[r2SCAN+rVV10//rev-vdW-DF2] MoOF4(ads) → MoOF3(ads) + F(ads) on Mo(110) at a NH precoverage of 10.7 nm⁻², 1.12 nm² surface supercell (remark: the same calculation in rev-vdW-DF2 missed its lab check on clean surfaces' barriers; the barrier may be too high, as the path starts above the reactants' lowest state; the layer rearranges into a higher form than its reference, and a lower one may exist): intrinsic activation energy of the surface step, from the adsorbed reactant = 0.64 eV, ETS relative to the gas-phase reactant = -2.33 eV, transition-state destabilisation relative to the clean surface, both energies referenced to the gas (positive = less stable) = 1.77 eV
[RPBE//rev-vdW-DF2] reaction Ni(iPr-dad)2* → Ni(CH3CH(CH3)NCHCHNC(CH3)CH3)(iPr-dad)* + H* on Ni/Si-terminated NiSi(111) precovered with 0.6 iPr-dad per nm², 1.54 nm² cell, iPr-dad: 1,4-diisopropyl-1,4-diazabutadiene (remark: the layer rearranges into a higher form than its reference, and a lower one may exist; the reactant is unbound in this method, so this means little): intrinsic activation energy of the surface step, from the adsorbed reactant = 0.02 eV
[optB88-vdW//rev-vdW-DF2] reaction Ru(C2H5)Cp(CO)2* → Ru(C2H5)(CO)2* + (Cp)* on Ru(0001) precovered with 10.1 O per nm², 1.59 nm² surface supercell (remark: the same calculation in rev-vdW-DF2 missed its lab check on clean surfaces' barriers; a lower path may have been missed; DFT didn't follow the whole path): intrinsic activation energy of the surface step, from the adsorbed reactant = 1.50 eV, ETS relative to the gas-phase reactant = 0.27 eV
[RPBE//rev-vdW-DF2] RhCl(CO)2* → Rh(CO)2* + Cl* on Rh(211) precovered with 7.5 O/nm², 1.07 nm² surface supercell (remark: the layer rearranges into a higher form than its reference, and a lower one may exist; the barrier may be too high, as the path starts above the reactants' lowest state): intrinsic activation energy of the surface step, from the adsorbed reactant = 0.18 eV
[optB88-vdW//rev-vdW-DF2] reaction Ir(EtCp)(CO)2* → Ir(CO)2* + (EtCp)* on Ir(111) precovered with 7.4 O per nm², 1.61 nm² surface supercell (remark: the same calculation in rev-vdW-DF2 missed its lab check on clean surfaces' barriers): intrinsic activation energy of the surface step, from the adsorbed reactant = 0.38 eV, ETS relative to the gas-phase reactant = -1.53 eV, transition-state destabilisation relative to the clean surface, both energies referenced to the gas (positive = less stable) = 1.61 eV
[r2SCAN+rVV10//rev-vdW-DF2] the reaction Al(acac)Cl2* → AlCl2* + acac* on Al/Cu-terminated θ-CuAl2(101), acac: acetylacetonate (remark: the same calculation in rev-vdW-DF2 missed its lab check; DFT didn't follow the whole path; the top lies below the separated reactants or products): intrinsic activation energy of the surface step, from the adsorbed reactant = 0.33 eV, ETS relative to the gas-phase reactant = -0.89 eV
[r2SCAN+rVV10//rev-vdW-DF2] reaction Ru(acac)2(CO)2* → Ru(acac)2(CO)* + CO* on Al-terminated RuAl(100) precovered with 1.9 acac per nm², 1.61 nm² cell, acac: acetylacetonate (remark: the same calculation in rev-vdW-DF2 missed its lab check on clean surfaces' barriers; an adsorbed state may be short-lived): intrinsic activation energy of the surface step, from the adsorbed reactant = 1.21 eV
[rev-vdW-DF2] the reaction SiH2Cl2* → SiH2Cl* + Cl* on Si-terminated CoSi2(111) precovered with 1.3 iPr-amd per nm², 1.49 nm² cell, iPr-amd: N,N'-diisopropylacetamidinate (remark: this method missed its lab check on clean surfaces' barriers): intrinsic activation energy of the surface step, from the adsorbed reactant = 0.92 eV, reverse activation energy relative to the separately adsorbed products = 1.83 eV, ETS relative to the gas-phase reactant = 0.56 eV
[optB88-vdW//rev-vdW-DF2] elementary step AlH(CH3)2* → Al(CH3)2* + H* on the Al/Ni-terminated NiAl(110) surface precovered by 1.2 iPr-dad nm⁻², 1.64 nm² cell, iPr-dad: 1,4-diisopropyl-1,4-diazabutadiene (remark: the same calculation in rev-vdW-DF2 missed its lab check on clean surfaces' barriers): intrinsic activation energy of the surface step, from the adsorbed reactant = 0.10 eV, reverse activation energy relative to the separately adsorbed products = 0.17 eV, ETS relative to the gas-phase reactant = -1.78 eV
[optB88-vdW//rev-vdW-DF2] decomposition of SiF2* into SiF* and F* over Si/Ti-terminated TiSi2(131) in the C54 phase (lattice constants ordered a < b < c) (remark: the same calculation in rev-vdW-DF2 missed its lab check): intrinsic activation energy of the surface step, from the adsorbed reactant = 0.04 eV, ETS relative to the gas-phase reactant = -2.39 eV
[rev-vdW-DF2] decomposition of adsorbed Al(CH3CH(CH2)CH3)2 to Al(CH3CH(CH2)CH3)* + CH3CH(CH2)CH3* on the Al-terminated Ni2Al3(10-11) slab (remark: this method missed its lab check; the saddle has no imaginary mode on a rigid slab): intrinsic activation energy of the surface step, from the adsorbed reactant = 0.12 eV